The (0001) surface of KSb4O6I [P6/mmm] was studied in r2SCAN+rVV10, where its surface energy γ equals 0.24 J m⁻².